Simulation summary

compound; symmetry; system; theory; mean electron effective mass [m_e]
C10Br8N2; P21/c; at 1 GPa; r²SCAN+D3(BJ)-ATM; 2.10